First-principles data

- HfSTe (P63mc), sheet, 1 layer: PBE (remark: doubtful) electron affinity 5.07 eV
- 4H-SiC (P63mc), (10-10) surface, 5.4 Å film, hydrogen-capped: BLYP ionization potential 4.95 eV